DFT results

Task: estimate the r2SCAN+U result for trigonal Fr2CeCl6 in P-3m1, #164.
Answer: occupation n_5d per Ce atom 2.0, occupation n_4f per Ce atom 0.9, mean energy of the filled cerium 4f states measured from the valence band edge -0.58 eV, occupation n_3p per Cl atom 5.5 and mean energy of the filled chlorine 3p states measured from the valence band edge -0.86 eV

Q: What does DFT (r2SCAN) give for monoclinic HfTi2Ni3PdAs4 in Pm, #6?
A: The mean Hf Bader volume is 13.2 Å³, the mean Ti Bader volume is 10.4 Å³, the mean Ni Bader volume is 12.9 Å³, the mean Pd Bader volume is 17.4 Å³ and the mean As Bader volume is 20.1 Å³.

Q: What does DFT (r2SCAN) give for La2Pt4CuSb3 in P-4m2?
A: The mean La Bader volume is 22.4 Å³, the mean Pt Bader volume is 23.9 Å³, the mean Cu Bader volume is 14.4 Å³ and the mean Sb Bader volume is 20.9 Å³.

Task: estimate the DFT (r2SCAN) result for PbGe(PO4)2 in C2/m.
Answer: zz component of the P electric-field-gradient tensor in its principal axis system -2.93 ×10²¹ V/m² and asymmetry parameter of the electric field gradient at P 0.04